Simulation summary

With PBEsol on HSE06 geometries, we obtain for an yttrium-for-hafnium substitution paired with hydrogen in an interstitial position in ferroelectric orthorhombic HfO2 (charge -1, spin 1/2, about C1 symmetry, nucleus: O with 1 H at 1.53 Å, 2 Hf at 2.07 to 2.14 Å and 1 Y at 2.19 Å, 1.53 Å from the atom with the most spin) (remark: this charge is never the stable one; the electron may be partly the host's own) an a_iso(¹⁷O) of -103 MHz, a ¹⁷O dipolar hyperfine coupling T (A∥ = a_iso + 2T) of -38.9 MHz, a ¹⁷O CQ of -3.84 MHz and a Voronoi spin population of the atom of 0.244 electrons.

Calculations on a nitrogen-for-oxygen substitution paired with a vacancy on the aluminum sublattice in theta-Al2O3 (charge -1, spin 1/2, on the Al site with 4 O at a mean 1.77 Å and the O site with 3 Al at a mean 1.79 Å, about C1 symmetry, nucleus: O with 1 N at 1.35 Å and 1 Al at 1.95 Å, 1.35 Å from the atom with the most spin) with HSE (remark: this charge is never the stable one) yield an a_iso(¹⁷O) of -35.8 MHz, a ¹⁷O dipolar hyperfine coupling T (A∥ = a_iso + 2T) of -54.8 MHz, a ¹⁷O CQ of -12.2 MHz, an EFG asymmetry (Vxx − Vyy)/Vzz of 0.63, a Voronoi spin population of the atom of 0.308 electrons and a spin-up minus spin-down s occupation in the atom's PAW sphere of 0.006 electrons.